## hafnium titanium bismuth phosphide Hf3TiBi2P2 (space group P3m1)
DFT-PBEsol results
lowest optical phonon frequency at Γ (imaginary shown as negative): 69.88 cm^-1